First-principles data

## SiO2 (amorphous, 4.1 surface OH per nm²), C atom (in C7H6O; bonded to H, O and C, and to O of the surface) of reacted benzaldehyde (inserted into a surface Si-O bond), surface coverage 0.69 nm⁻²
PBEsol ΔSCF on r²SCAN+rVV10 geometries results
remark: its lab check passed, but had no case like this; one small patch, and a learned potential made the glass; the surface is metastable, as it has a lower form; other products may be lower
carbon 1s ionisation energy referred to the adsorbate-free surface's vacuum level after calibration against a single measured line: 293.94 eV

## Al2O3 (amorphous, 7.2 surface OH per nm²), C atom (bonded to 3 H and N) of intact adsorbed MeNH2, surface coverage 0.90 nm⁻²
PBEsol ΔSCF on r²SCAN+rVV10 geometries results
remark: one small patch, and a learned potential made the glass; the surface is metastable, as it has a lower form
carbon 1s ionisation energy referred to the adsorbate-free surface's vacuum level after calibration against a single measured line: 291.69 eV

## bare Ru(0001) surface, C atom (in C8H20N2Si; bonded to 2 H, N and C; one of 4 alike) of reacted SiH2(NEt2)2 (split into C8H20N2Si (on Ru) and 2 × H (on Ru)), surface coverage 0.63 nm⁻²
PBEsol ΔSCF on r²SCAN+rVV10 geometries results
remark: its lab check passed, but had no case like this; other products may be lower
binding energy Eb of the carbon 1s level with respect to the Fermi energy after calibration to one experimental line: 285.15 eV